| crystal | symmetry | functional | theoretical E_gap [eV] |
|---|---|---|---|
| Cs2YScS4 | P-3m1 | rSCAN | 2.26 |